Computed values

silver subfluoride (Ag2F) (P-3m1, No. 164) was studied in revPBE+D3(BJ), where its density of states within about 0.2 eV of the Fermi level equals 0.119 states/eV per atom. Within LDA, a (100) slab of Zr6CN5 (C2/m, No. 12) (t_film = 4.8 Å) is found to have a density of states within about 0.2 eV of the Fermi level of 0.458 states/eV per atom. Within PBEsol, the (11-20) surface of AgIn (P-6m2) (6.4 Å film) (remark: doubtful) is found to have a density of states within about 0.2 eV of the Fermi level of 0.352 states/eV per atom. Within PBE, the (11-20) surface of TiTa3C3 (R3m) (6.1 Å film) is found to have a density of states within about 0.2 eV of the Fermi level of 0.641 states/eV per atom.